DFT results

We ran GGA-PBEsol on a Pb substitutional on Eu (Pb_Eu) in monoclinic KEuPdO3 in C2/m, #12 (sublattice concentration 1/6) and found that its lattice parameter a is 13.08 angstrom, its lattice parameter b is 3.890 angstrom, its length of lattice vector c is 7.340 angstrom, its average distance from the dopant site to its 7 nearest neighbors is 2.468 angstrom and its per-atom volume change ΔV/V_0 is 0.590 %.
When MgY3Ir2 in P4/mmm is calculated with HSE03, the DOS near E_F (about ±0.2 eV) is 0.511 states/eV per atom.
We ran GGA-PBEsol on the (10-10) hexagonal LaAg3Zn2 surface in P63/mmc, #194 (film 7.9 angstroms in thickness) (remark: doubtful: the cells may differ in a second way, such as a distortion that only some of them made, so their differences needn't come from the stated change) and found that its E_vac − E_F is 4.25 eV.
When a neutral Ru-on-Co antisite (Ru_Co) in rhombohedral VRuCoSi3 in R3m, #160 (periodic cell with 24 atoms) is calculated with GGA-PBEsol, the DOS near E_F (about ±0.4 eV) is 0.632 states/eV per atom.